First-principles data

compound, case, method, remark, nuclear quadrupole coupling constant C_Q of ¹⁷O [MHz]
amorphous InGaO_x (In/Ga = 1/1), "O atom (bonded to 2 In and 1 Ga at 1.82 to 2.12 Å), no defects, quench #5", LAK on r²SCAN geometries, such values missed their lab check; a learned potential made the glass, 4.05